Calculated properties

- CaTa2O6 [C2/m], (010) surface, 3.8 Å film: r²SCAN EA 3.56 eV
- NaO₄I [C2/c], (001)-oriented surface, 5.9 Å thick film: revTPSS EA 5.47 eV
- Cs2TeI4 [I4/mmm], (101) surface, 19.3 Å film: PBEsol EA 3.38 eV
- Rb₂LiCrBr₆ [P3̄m1], (101̄0)-oriented surface, 12.6 Å thick film: MS1 EA 3.33 eV
- In₅GaTeSe₅, nanosheet: BEEF-vdW (remark: doubtful) EA 4.58 eV
- ordered GaTe₀.₅S₀.₅ [P6₃mc], nanosheet, 1-layer: HISS+SOC (remark: doubtful) EA 3.42 eV
- BeGeN₂, (110) surface slab, film thickness ~7 Å, plane indexed on the ordered lattice, Ca replacing the outermost Be atoms: HSE06 EA 1.32 eV
- lead diiodide [P3m1], nanosheet, 2-layer-thick film: rVV10 EA 4.09 eV
- CsBr₂ [I4/mmm], (100)-oriented surface, 12.2 Å thick film: PBEsol EA 3.85 eV
- PtS₂Cl₂ [C2/m], nanosheet, 2-layer-thick film: HSE06+D3 EA 6.00 eV
- Ac2SiBr2 [P-3m1], sheet, 1 layer: HISS EA 4.01 eV
- HgSbP [P3m1], (112̄0)-oriented surface, 3.8 Å thick film: N12-SX (remark: doubtful: this k-mesh is coarse for a metal) EA 3.64 eV
- HfSnO4, (001) film, about 10 Å thick (on the ordered crystal's own axes): HSEsol EA 3.99 eV
- CaGeO3 perovskite [Pnma], (001) surface, 7.9 Å film: LDA EA 4.80 eV
- KZnSb [P6̄m2], (112̄0)-oriented surface, 4.5 Å thick film: PBEsol EA 2.45 eV
- SrAuAs [I4₁md], (110)-oriented surface, 4.6 Å thick film: r²SCAN EA 3.33 eV
- Zr₆PS₉Te₂, nanosheet, middle impurity pair: HSE06 EA 4.80 eV
- CsTlTeSe₂ [C2/m], (010)-oriented surface, 8.1 Å thick film: r²SCAN EA 3.61 eV
- B₂PAs [I4̄2d], (110)-oriented surface, 8.2 Å thick film: PBEsol+D3(BJ) EA 4.80 eV
- KCNS, (010) surface slab, ~13 Å thick, outermost S replaced by Se: HSE06@PBE EA 1.40 eV
- TlO₃Cl [R3m], (112̄0)-oriented surface, 11.9 Å thick film: GAM EA 2.32 eV
- Tl2MnCl2Br4 [I4/mmm], (101) surface, 17.1 Å film: HSE06 EA 6.06 eV
- Ga2Al3PAs4 [R3m], (11-20) surface, 4.0 Å film: HSE06 EA 3.48 eV
- K₂Li₂ThS₄ [C2/m], (010)-oriented surface, 6.2 Å thick film: HSE06 EA 1.33 eV
- Cs2AgVS4 [Fddd], (010) surface, 17.4 Å film: N12 EA 3.48 eV
- NaAcPb₂S₄ [I4/mmm], (100)-oriented surface, 8.9 Å thick film: PBEsol EA 3.28 eV
- Pt₃TeS₂Se₃ [Cm], nanosheet, 2-layer-thick film: LDA (remark: doubtful) EA 4.55 eV
- ordered In₁.₅Ga₀.₅NAs [Cm], (010)-oriented surface, 9.6 Å thick film: r²SCAN EA 4.45 eV
- RbCrVCl₆ [P312], (112̄0)-oriented surface, 9.3 Å thick film: HSE06 EA 4.96 eV
- ordered Hg₀.₂₅Zn₀.₇₅S₀.₇₅Te₀.₂₅ [P3m1], (112̄0)-oriented surface, 6.0 Å thick film: PBEsol EA 3.93 eV
- CdHgSSe [Pmn21], (100) surface, 4.2 Å film: r²SCAN EA 3.91 eV
- Ag₂HgGeSSe₃ [Cm], (010)-oriented surface, 8.3 Å thick film: PBEsol EA 4.52 eV